{"compound": "BCT-zinc monoxide", "method": "r²SCAN", "lattice thermal conductivity along a at 300 K by the Boltzmann equation in r2SCAN [W/(m K)]": 24.42, "lattice thermal conductivity along b at 300 K by the Boltzmann equation in r2SCAN [W/(m K)]": 24.42, "lattice thermal conductivity along c at 300 K by the Boltzmann equation in r2SCAN [W/(m K)]": 28.65, "free path beyond which half of the heat is carried at 300 K by the Boltzmann equation in r2SCAN [nm]": 89.0, "mean lattice thermal conductivity with one isotope of each element at 300 K by the Boltzmann equation in r2SCAN [W/(m K)]": 27.56, "share of the heat-carrying phonons' scattering that is by four-phonon collisions at 300 K by the Boltzmann equation in r2SCAN [%]": 12.6, "experiment": "ZnO (P63mc): thermal conductivity = 54 W/(m K) (single crystal, along c, 300 K); ZnO (wurtzite, P63mc): thermal conductivity = 60 W/(m K) (in the basal plane)"}
{"compound": "Mg3TiO3N", "space_group": "P4/mmm", "method": "r²SCAN", "largest atomic moment [μB]": 0.30, "magnetisation [T]": 0.00, "size of the spin polarisation at Fermi level [%]": 0.00, "lead of parallel spins over the best other order [meV per magnetic atom]": -12}